Computed values

monoclinic HfO2 [P21/c], Bi on Hf's site, net spin 0 μB at charge +1 and 1 μB at charge 0 by HISS (remark: one charge is never the lowest (negative U); the host also self-traps holes; such values missed their lab check) -> vertical luminescence energy for valence-band hole capture, initial defect charge 0 1.52 eV, Franck-Condon photoionization energy for hole release from charge +1 4.03 eV